Relaxed structures from a DFT study of these cases:
- bulk wurtzite Al0.67Sc0.33N; ordered alloy with zigzag chains of the rarer cation, stress-free
- bulk fluorite-type NiSi2; stress-free
- a shorted capacitor of wurtzite Al0.67Sc0.33N (0001) between Si-ended NiSi2(111) electrodes; 8 cation planes thick, ordered alloy with zigzag chains of the rarer cation, fluorite-type NiSi2 strained to fit the film, abrupt single-domain model

They can include metastable forms, forms that only their symmetry keeps from distorting, and reference structures, such as a clean host or a free molecule. Many lattices were held, and may come from another functional. Learned potentials proposed many of the starting structures, and made any amorphous part.

A periodic stack of film and electrode (48 Al, 71 N, 21 Ni, 24 Sc and 42 Si atoms), relaxed in r2SCAN+rVV10 with its third lattice vector free:
206
Lattice="0 9.8101 0 -8.4546 4.9051 0 -3.0365 3.3467 30.0768" pbc="T T T"
Al -5.453 6.525 0.002
Al -0.105 6.776 0.004
Al -5.852 13.017 0.021
N -6.437 4.954 0.052
N -2.763 1.828 1.705
N -5.43 6.815 1.841
N -8.325 8.03 1.765
N -2.693 8.157 1.767
N -5.819 9.858 1.898
N -8.355 11.779 1.869
N -5.543 12.887 1.863
N -2.98 4.936 2.02
N -8.593 14.863 2.082
Sc -0.854 5 2.184
Sc -6.452 4.965 2.251
Sc -3.736 9.881 2.35
Al -0.986 1.785 2.427
Al -3.782 3.26 2.423
Al -3.688 6.666 2.417
Al -6.568 8.171 2.408
Al -0.932 8.29 2.447
Al -6.607 11.522 2.461
N -1.059 1.898 4.293
N -3.844 3.166 4.298
N -3.797 6.776 4.301
N -6.658 8.093 4.288
N -1.013 8.143 4.325
N -6.653 11.622 4.334
N -6.397 4.972 4.523
N -0.783 4.994 4.486
N -3.623 9.884 4.482
Sc -2.859 4.962 4.752
Sc -8.485 14.834 4.758
Al -5.591 6.654 4.883
Al -8.444 8.226 4.885
Al -2.784 8.219 4.92
Sc -5.707 9.859 4.869
Al -8.446 11.572 4.893
Al -2.811 11.56 4.921
Al -5.617 13.091 4.896
N -5.531 6.772 6.773
N -8.357 8.103 6.773
N -2.72 8.122 6.797
N -8.362 11.676 6.785
N -2.723 11.654 6.795
N -5.536 12.995 6.784
N -2.957 4.977 6.952
N -5.775 9.879 7
N -8.579 14.803 6.966
Sc -6.494 4.979 7.252
Sc -0.872 4.984 7.259
Sc -3.688 9.887 7.326
Al -0.938 1.754 7.376
Al -3.758 3.301 7.371
Al -3.753 6.66 7.364
Al -6.584 8.196 7.383
Al -0.935 8.224 7.372
Al -6.586 11.565 7.381
N -3.829 6.764 9.247
N -1.017 1.85 9.263
N -3.83 3.198 9.251
N -6.655 8.101 9.259
N -1.015 8.124 9.264
N -6.654 11.659 9.261
N -9.242 9.886 9.446
N -6.422 4.976 9.481
N -3.616 9.891 9.487
Sc -2.876 4.98 9.761
Al -5.604 6.669 9.846
Al -8.432 8.205 9.848
Sc -5.707 9.881 9.796
Al -8.435 11.57 9.842
Al -5.603 13.093 9.848
Sc -8.508 14.797 9.78
Al -2.799 8.205 9.858
Al -2.795 11.574 9.865
N -5.518 6.779 11.72
N -8.345 8.099 11.723
N -2.722 8.105 11.735
N -8.355 11.677 11.718
N -2.708 11.677 11.743
N -5.515 12.976 11.725
N -2.959 4.978 11.934
N -5.777 9.881 11.995
N -8.58 14.795 12.041
Sc -6.434 4.973 12.171
Sc -9.308 9.885 12.222
Al -9.401 6.703 12.349
Al -3.756 6.664 12.348
Sc -3.666 9.897 12.254
Al -9.414 13.08 12.331
Al -3.756 3.294 12.362
Al -6.583 8.176 12.36
Al -6.594 11.582 12.355
N -3.839 3.191 14.245
N -9.461 6.785 14.243
N -3.838 6.764 14.222
N -6.662 8.046 14.24
N -6.696 11.699 14.232
N -9.499 13.01 14.216
N -6.406 4.957 14.316
N -9.207 9.885 14.348
N -3.582 9.917 14.438
Sc -8.473 14.788 14.434
Sc -5.716 9.883 14.614
Sc -2.837 4.978 14.709
Al -5.614 6.599 14.838
Al -2.814 8.212 14.824
Al -8.474 11.568 14.839
Al -5.63 13.117 14.842
Al -8.427 8.228 14.87
Al -2.766 11.592 14.865
N -5.533 6.649 16.725
N -2.809 8.121 16.702
N -5.804 9.868 16.696
N -8.453 11.71 16.716
N -5.576 12.966 16.731
N -2.937 4.955 16.814
N -8.33 8.17 16.758
N -2.675 11.708 16.779
Sc -3.752 9.932 17.103
Al -6.51 8.201 17.228
Al -6.641 11.477 17.233
Al -3.771 3.349 17.341
Al -3.735 6.585 17.321
Sc -9.37 9.934 17.474
Sc -6.322 4.904 17.634
Al -9.447 6.967 17.628
Al -9.617 12.908 17.566
Si -8.621 14.602 19.238
Si -2.384 6.869 19.585
Si -7.269 11.118 19.647
Si -4.81 4.088 19.675
Si -6.141 7.697 19.666
Si -9.801 8.297 19.729
Si -3.755 10.447 19.748
Ni -4.453 6.256 20.315
Ni -6.938 13.335 20.339
Ni -8.171 6.811 20.37
Ni -10.485 13.927 20.368
Ni -9.291 10.383 20.459
Ni -5.749 9.734 20.615
Ni -3.311 12.529 20.598
Si -4.062 8.338 21.113
Si -8.896 12.517 21.148
Si -2.88 4.852 21.225
Si -6.464 5.567 21.157
Si -7.748 8.931 21.21
Si -5.373 11.86 21.198
Si -10.16 15.999 21.24
Si -4.466 6.231 22.672
Si -8.15 6.866 22.708
Si -6.924 13.276 22.685
Si -10.515 13.935 22.689
Si -5.756 9.718 22.832
Si -9.308 10.412 22.753
Si -3.297 12.54 22.853
Ni -4.084 8.323 23.411
Ni -6.462 5.56 23.495
Ni -5.353 11.837 23.528
Ni -8.927 12.532 23.466
Ni -2.867 4.855 23.586
Ni -7.771 8.944 23.587
Ni -10.152 16.03 23.607
Si -7.374 11.105 24.349
Si -8.483 14.632 24.327
Si -2.483 6.971 24.37
Si -6.083 7.638 24.4
Si -3.729 10.41 24.361
Si -4.892 13.923 24.361
Si -9.765 8.313 24.541
Si -4.105 8.342 25.731
Si -6.407 5.545 25.896
Si -5.365 11.791 25.919
Si -8.963 12.606 25.865
Si -2.851 4.888 26.029
Si -7.768 8.995 26.048
Si -10.151 16.053 26.013
Ni -3.789 10.328 26.629
Ni -7.431 11.175 26.582
Ni -10.988 12.016 26.64
Ni -4.865 13.86 26.6
Ni -8.414 14.652 26.564
Ni -5.989 7.677 26.691
Ni -9.778 8.314 26.911
Si -4.424 6.105 27.563
Si -7.807 6.782 27.621
Si -5.982 9.816 27.631
Si -9.464 10.697 27.611
Si -6.848 13.208 27.567
Si -3.511 12.258 27.672
Si -10.385 14.232 27.653
N -4.299 5.599 29.275
N -7.229 6.437 29.288
N -9.912 14.881 29.327
N -6.614 10.008 29.373
N -9.658 11.189 29.351
N -3.931 11.779 29.418
N -6.702 13.193 29.417
Sc -5.836 8.104 29.849
Sc -8.807 13.145 29.834
Al -6.01 5.106 29.9
N -3.848 8.42 30.029
Sc -11.429 8.685 29.994
Al -5.75 11.614 29.97
Al -11.477 11.679 29.983
